First-principles data

Task: estimate the r2SCAN+D3(BJ)+SOC result for the (001) surface of WRh3 (Pmmn) (4.7 Å film).
Answer: density of states within about 0.2 eV of the Fermi energy 1.374 states/eV per atom

Task: estimate the LDA result for the (100) face of Sc₂Ti₂Sn₂O (I4/mmm) (10.3 Å film).
Answer: density of states within about 0.2 eV of the Fermi energy 1.077 states/eV per atom